First-principles data

| Crystal | Space group | Method | Result |
|---|---|---|---|
| V2MoCr2 | R-3m | DFT (r2SCAN) | bare conduction-electron plasma energy Ep 5.42 eV; lowest bare plasma energy over all polarisations 4.97 eV; lowest plasmon frequency 10.89 eV; total solar absorptance of an opaque surface 35 %; T_lum (film thickness 10 nm) 13 %; hyperbolic spectral bandwidth Δ(ħω) 0.00 eV |
| GaZn2Sr4 | R-3m | DFT (r2SCAN) | bare conduction-electron plasma energy Ep 2.87 eV; lowest bare plasma energy over all polarisations 2.58 eV; lowest plasmon frequency 9.58 eV; −Re(ε)/Im(ε) at a wavelength of 633 nm 0.79; total solar absorptance of an opaque surface 34 %; T_lum (film thickness 10 nm) 43 % |